Ru(CH2CHCH2)2(cod) adsorbed on Ru(0001), cod: 1,5-cyclooctadiene by optB88-vdW//rev-vdW-DF2 (remark: the same calculation in rev-vdW-DF2 missed its lab check) => adsorption energy (negative values indicate binding) -1.45 eV, formation energy relative to Ru(s), CH4(g) and H2(g) 13.04 eV
PhMe adsorbed on Mo(110) by RPBE//rev-vdW-DF2 (remark: the same calculation in rev-vdW-DF2 missed its lab check on binding energies) => harmonic-oscillator adsorption free energy at 10 Pa, 200 °C 0.54 eV, harmonic-oscillator adsorption free energy at 10 Pa, 300 °C 0.84 eV, harmonic-oscillator adsorption free energy at 10 Pa, 400 °C 1.13 eV
InGaZnO4 (amorphous), O atom (bonded to 3 In and 1 Zn; 2.73 Å from the defect) at an O vacancy (charge +2; the missing O was bonded to 2 In and 2 Zn; nearest metals Zn at 2.2 Å, In at 2.4 Å, In at 2.4 Å, Ga at 3.0 Å and Zn at 3.5 Å) by r²SCAN (remark: such values missed their lab check; a learned potential made the glass; includes a lasting rearrangement of the glass) => electric quadrupole coupling constant C_Q of the O-17 nucleus 4.78 MHz, ηQ 0.27
α-quartz SiO2(0001) slab at a geminal hydroxyl coverage of 9.7 OH/nm², etch step (*O)Si(OH)3 + H2O(g) + H2O(g) → *OH + H2O(g) + Si(OH)4(g) (H2O breaking the last Si-O back bond, with a second H2O as the proton's relay; once the site has reacted with 1 H2O), 1.44 nm² cell by rev-vdW-DF2//r²SCAN+rVV10 (remark: not checked against measurements; a better way to the gas may need less) => E(both gaseous products desorbed) − E(both adsorbed) 2.13 eV
amorphous HfO2 with 6.7 OH groups/nm², surface Hf atom (bonded to 6 O, and to F of the adsorbate; 3.3 Å below the adsorbate-free surface's top heavy atom) beside intact adsorbed CHF3, coverage 0.84 per nm² by r²SCAN on r²SCAN+rVV10 geometries (remark: one small patch, and a learned potential made the glass) => atoms-in-molecules (AIM) charge on Hf in the ground state 2.61 e, final-state Bader charge of Hf, including the core-hole charge 2.76 e
a-InGaZnO (In:Ga:Zn = 5:1:6), In atom (with a share of the trapped electrons; neighbours O at 2.17, 2.18, 2.21 and 2.52 Å; nearest metal Zn at 2.73 Å; 3.26 Å from the defect) at interstitial H (charge -1; as a hydroxyl; nearest metals Zn at 2.3 Å, In at 2.6 Å, In at 2.8 Å, Zn at 2.9 Å and In at 2.9 Å) by HSE06 ΔSCF on r²SCAN geometries (remark: not checked against measurements; a learned potential made the glass; it may ionize in a larger cell; metals trap two of the electrons, and in HSE06 such forms are almost never as stable as charge +1; without the cell's charged background, about 0.2 eV higher per unit of positive charge) => indium 3d core-level binding energy minus its mean value in the film without defects -0.72 eV
Si-I, substitutional thallium (TlSi), charge -1, no free-carrier scattering, 1e20 defects/cm³ by PBEsol (partly with r²SCAN force constants) + T-matrix and Boltzmann transport (remark: the same calculation in r2SCAN missed its lab check on dopants that give free carriers) => avg. phonon-defect relaxation rate 1/τ_def (f = 1 THz) 3.3 ns⁻¹, avg. phonon-defect relaxation rate 1/τ_def (f = 1.5 THz) 430 ns⁻¹, avg. phonon-defect relaxation rate 1/τ_def (f = 2 THz) 88 ns⁻¹, avg. phonon-defect relaxation rate 1/τ_def (f = 3 THz) 44 ns⁻¹, avg. phonon-defect relaxation rate 1/τ_def (f = 4 THz) 81 ns⁻¹, avg. phonon-defect relaxation rate 1/τ_def (f = 6 THz) 87 ns⁻¹
amorphous SiO_x (x = 1.75) in a supercell of composition Si40O70, reaction Si-Si + HF → Si-F + H-Si of one molecule with one Si-Si bond, at one 2.35 Å bond picked for a low product, with the attacked Si bonded to 3 O and 1 Si, and the leaving Si to 3 O and 1 Si at angles of 106°, 111° and 113° to the bond, before the molecule comes by r²SCAN+rVV10 (remark: the glass is a bond-switching model) => net Bader charge of the silicon atom under attack 2.36 e, AIM charge on the departing silicon atom 2.55 e
elementary step Al(C2H5)3* + RuF5* → Al(C2H5)3F* + RuF4* on Al-terminated RuAl(100) by r²SCAN+rVV10//rev-vdW-DF2 (remark: the same calculation in rev-vdW-DF2 missed its lab check; a lower minimum lies just before the saddle; only an estimate, as no saddle converged; further bonds break past the saddle) => activation barrier with respect to the separately adsorbed reactants 0.29 eV
the reaction Mo((CH3)3CN)(N(CH3)2)* → Mo(N(CH3)2)* + (CH3)3CN* on Si-terminated hexagonal MoSi2(10-11) by rev-vdW-DF2 (remark: this method missed its lab check; the saddle has no imaginary mode on a rigid slab) => activation energy (Ea) relative to the adsorbed reactant state 0.27 eV
otherwise H-covered 3C-SiC(001)-2×1, band of the bend of CH bonded to C and Si (the lower in wavenumber of 2 such; one mode per cell) at the reacting site after the step C2H2(g) → C2H2* (at the two atoms of one dimer (bare Si and bare Si)), 1.5 nm² cell by rev-vdW-DF2 (remark: not checked against measurements; the product may have lower forms) => surface-normal component of the infrared intensity per cell 0.0 km/mol
a-InGaZnO (In:Ga:Zn = 4:1:1), O atom (bonded to 3 In and 1 Ga; 3.33 Å from the defect) at an O vacancy (charge +2; the missing O was bonded to 2 In and 2 Zn; nearest metals In at 2.0 Å, Zn at 2.4 Å, In at 2.7 Å, Zn at 2.8 Å and In at 3.4 Å) by r²SCAN (remark: not checked against measurements; a learned potential made the glass; includes a lasting rearrangement of the glass; without the cell's charged background, about 0.2 eV higher per unit of positive charge; with the core hole its sign may differ) => initial-state O 1s core-level binding energy shift relative to the O average in the defect-free film 0.30 eV, initial-state contribution to the O 1s binding energy shift, referenced to the same atom with no defect present 0.30 eV